First-principles data

rhombohedral MgHgO₂ (R3̄m), pressure: 4 GPa / HSE06 hybrid DFT / atomic volume 13.0 Å3/atom
rhombohedral PtCu₃ (R3̄m) / r2SCAN meta-GGA / theoretical band gap 0.00 eV [measured: PtCu3 (disordered fcc (A1), Fm-3m): band gap 0 eV (metallic, no gap)]
tetragonal Ni₅SiAs (P4/mmm), +1% [001] uniaxial strain / r2SCAN meta-GGA (remark: without LO-TO splitting) / highest phonon wavenumber at q = 0 (without LO–TO splitting) 327 cm⁻¹
NiZrF6 (Fm-3m), -1.5% biaxial strain in the (001) plane / r2SCAN meta-GGA / theoretical band gap 3.33 eV